Computed values

Within SevenNet-l3i5 (machine-learned potential), In3GaN2As2 (R3m) is found to have a bulk modulus of 74 GPa.

Within PBE+D3(BJ), HfSe₂ (P6₃/mmc) is found to have a bulk modulus of 40 GPa.